crystal & symmetry & case & method & remark & result \\
\hline
amorphous Ga-Zn mixed oxide with a molar Ga-to-Zn ratio of 5:1 & - & Ga atom (bonded to 4 O; 2.73 Å from the defect) at an O vacancy (charge +2; the missing O was bonded to 3 Ga; nearest metals Ga at 2.6 Å, Ga at 2.7 Å, Ga at 2.8 Å, Ga at 3.0 Å and Ga at 3.4 Å) & HSE06 on r2SCAN geometries & such values missed their lab check; a learned potential made the glass & C_Q(⁷¹Ga) -20.2 MHz \\
amorphous InGaZnO_x (In/Ga/Zn molar ratio 10/1/1) & - & O atom (bonded to 3 In and 1 Zn; 2.77 Å from the defect) at an O vacancy with one H 3.1 Å away (charge -1; as H on metal; the missing O was bonded to 4 In; the metals nearest to the vacant site are In at 1.7 Å, In at 1.9 Å, In at 2.2 Å, In at 3.1 Å and In at 3.7 Å) & LAK on r2SCAN geometries & such values missed their lab check; a learned potential made the glass; it may ionize in a larger cell; metals trap two of the electrons, and in HSE06 such forms are almost never as stable as charge +1 & ¹⁷O quadrupolar coupling constant C_Q -2.35 MHz \\
B4 zinc(II) oxide & - & lithium substituting for zinc adjacent to sulfur substituting for oxygen, in its lowest form at each charge & r²SCAN & not checked against measurements & min eig(Pij), elastic dipole tensor, q = +1, EF − E_VBM = 0 (positive for expansion) 3.6 eV; middle of the three eigenvalues of the elastic dipole P, charge state q = +1, Fermi level pinned at the VBM, P > 0 for expansion 11.7 eV; highest principal component of the elastic dipole tensor, P_max (charge state +1, Fermi level at the valence band maximum, positive for expansion of the host) 15.5 eV \\
amorphous Ga2O3 & - & O atom (neighbours Ga at 1.78 Å (which has 3 O), Ga at 1.92 Å (5 O), Ga at 1.94 Å (5 O); 3.02 Å from the defect) at an O vacancy with one H 2.1 Å away (charge 0; as H on metal; the missing O was bonded to 3 Ga; the metals nearest to the vacant site are Ga at 1.1 Å, Ga at 1.8 Å, Ga at 3.0 Å, Ga at 3.5 Å and Ga at 3.7 Å) & r²SCAN & not checked against measurements; a learned potential made the glass; this form is never the stable one in HSE06 & contact hyperfine parameter for O-17 -46.1 MHz; smallest-magnitude principal component of the oxygen-17 hyperfine interaction -31.6 MHz; ¹⁷O HFC tensor principal value of intermediate magnitude -32.0 MHz; largest-magnitude principal component of the oxygen-17 hyperfine interaction -74.7 MHz \\
B- and P-doped silica glass with B:P:Si = 3:2:14 (simulated as Si28B6P4O75) & - & reaction B-O + HBr → B-Br + H-O of one molecule with one B-O bond, at one 1.38 Å bond picked for a low transition state, with the attacked B bonded to 3 O, and the leaving O to 1 B and 1 Si at an angle of 127° to the bond, at the transition state & r2SCAN+rVV10 & the glass is a bond-switching model & QTAIM charge of the attacked B center 2.34 e; Bader charge of the leaving oxygen -1.55 e; net Bader charge on the reacting molecule's Br -0.59 e; Bader charge on the transferred H atom 0.60 e \\
bare monoclinic-phase HfO2 (-111) substrate & - & surface Hf atom (bonded to H and 6 O; 0.9 Å below the adsorbate-free surface's top heavy atom; one of 2 alike) beside intact adsorbed SiH4, coverage 0.76 per nm² & r2SCAN ΔSCF on r2SCAN+rVV10 geometries & its lab check passed, but had no case like this; its calibration, in a metal, may not carry over; at best metastable, as a reacted form is lower; less sure for a transition metal in a compound & binding energy Eb of the hafnium 4f7/2 level with respect to the vacuum level of the surface without adsorbates (calibrated to one measured line) 21.47 eV \\
gaseous ScCl2(OiPr) & - & name: dichloro(isopropoxo)scandium & CCSD(T)//ωB97X-D3(BJ) & not checked against measurements & vertical IP 10.72 eV; adiabatic ionization potential 9.89 eV; E(neutral) − E(anion) with both at the neutral equilibrium geometry 0.91 eV; EA (adiabatic) 1.11 eV; vertical detachment energy of the anion 1.37 eV \\
cubic MgO (magnesia) & Fm-3m & gallium substituting for magnesium adjacent to nitrogen substituting for oxygen, charge +1, spin 1/2, about C2v symmetry & r2SCAN on HSE06 geometries & - & total spin population on the Ga atoms -0.01 electrons; total spin population on the Mg atoms 0.05 electrons; total spin population on the N atoms 0.76 electrons; total spin population on the O atoms 0.20 electrons \\
interstitial O near the interface of SiO2 on the polar faces of 4H-SiC & - & 2.0 Å into the amorphous SiO2 from interface 2, the C face, (000-1), of 4H-SiC against SiO2, bonded to 1 O + 1 Si at charge 0, bonded to 2 Si at charge -2 & HISS & one site in one model; its rebonding leaves an atom further out short of a bond; not converged with the cell's size; its depth differs with its charge; the same calculation in HSE06 missed its lab check & Fermi level above the 4H-SiC VBM at which charge states -1 and -2 have equal formation energy 2.64 eV \\
reaction Co(iPr-dad)2(g) + Si2H6(g) → CoSi2(s) + 4 CH3CCH(g) + 4 HCN(g) + 9 H2(g) & - & iPr-dad: 1,4-diisopropyl-1,4-diazabutadiene & optB88-vdW//rev-vdW-DF2 & this method missed its lab check, putting depositions too far uphill & reaction energy from total electronic energies 14.24 eV; reaction free energy ΔG(T = 200 °C, pi = 1 bar for each gas) 1.73 eV; reaction free energy ΔG(T = 300 °C, pi = 1 bar for each gas) -0.44 eV; reaction free energy ΔG(T = 400 °C, pi = 1 bar for each gas) -2.62 eV \\
uncharged 180° domain wall in an SnS-type monolayer of Sn2SeTe (Sn and Se above, Sn and Te below) & - & started on a row with an upper metal, two walls per 6 cells & r2SCAN+rVV10 & not checked against measurements; the wall may be at a saddle, and functionals differ widely & domain wall energy (negative if stripe domains are favored) 40.28 meV/Å; ratio of the peak polar displacement between domain walls to that of the monodomain layer 0.92 \\
amorphous Ga-Zn mixed oxide with a molar Ga-to-Zn ratio of 1:2 & - & O atom (neighbours Ga at 1.86 Å (which has 4 O), Ga at 1.91 Å (5 O), Zn at 1.94 Å (4 O)), defect-free, quenched sample 6, 1 eV broadening, energy scale calibrated to ZnO's measured peak & r2SCAN with a full core hole & such values missed their lab check; a learned potential made the glass & O K-edge absorption onset at a cross section of 0.25 Mb 532.65 eV; O K-edge absorption centroid position in the 528–548 eV window 538.66 eV; oxygen K-edge absorption peak energy (1st of 2 peaks) 534.9 eV; photon energy of O K-edge absorption peak 2 of 2 537.0 eV \\
CCHCHCO(ads) → CCHCHC(ads) + O(ads) on the Ir(100) surface & - & - & r2SCAN+rVV10//rev-vdW-DF2 & the same calculation in rev-vdW-DF2 missed its lab check & Ea from the adsorbed reactant 1.06 eV \\
aqueous oxidation of the Si-C bond of Si(OSiH3)2(OH)-CH3 (a cluster model of a low-k organosilicate) by HO2⁻ & - & 3 further explicit waters, etchant at 1 mol/L, multistep oxidation & r2SCAN-D4/SMD//B3LYP-D4 & this method missed its lab check & reactant-complex free energy at 25 °C, referenced to the free reactants -11.1 kJ mol⁻¹; ΔG‡(TS1) vs. separated reactants (Si–O formation, 25 °C) 34.4 kJ mol⁻¹; ΔG(INT) vs. separated reactants (adduct, 25 °C) 20.6 kJ mol⁻¹; ΔG(TS2) relative to separated reactants at 25 °C, C–O forms, Si–C breaks, O–O breaks and H transfers 66.2 kJ mol⁻¹; relative free energy of the product complex (PC) at 25 °C, with the sum of the isolated reactants set to zero -343.5 kJ mol⁻¹ \\
a free-standing (-111) film of 6 cation layers cut from monoclinic (P21/c) Hf0.5Zr0.5O2 & - & Hf and Zr in alternate planes, bare, doped with 2 Dy for Hf and 1 O vacancy per 44 Å² cell, dopants in the outermost cation layer & r2SCAN+rVV10 & not checked against measurements & mean change on doping in the bond vectors of cation layer 1, counted from the face near the dopants 0.45 Å; mean change on doping in the bond vectors of cation layer 2, counted from the face near the dopants 0.08 Å; mean change on doping in the bond vectors of cation layer 3, counted from the face near the dopants 0.02 Å; mean change on doping in the bond vectors of cation layer 4, counted from the face near the dopants 0.01 Å; mean change on doping in the bond vectors of cation layer 5, counted from the face near the dopants 0.00 Å; mean change on doping in the bond vectors of cation layer 6, counted from the face near the dopants 0.00 Å \\
bilayer of boron phosphide on WSSe (S-W-Se from the bottom) in AbA Cb stacking & - & sites lettered from the bottom, anions in capitals, strained to a common lattice & LDA & not checked against measurements & ΔE w.r.t. AbA Ba stacking -25.89 meV per unit cell; interlayer separation measured between the facing planes of atoms 3.291 Å; potential step (top vacuum minus bottom vacuum) 838.2 mV; in-plane rigid-layer mode frequency 29.2 cm⁻¹; rigid-layer LBM frequency 55.1 cm⁻¹ \\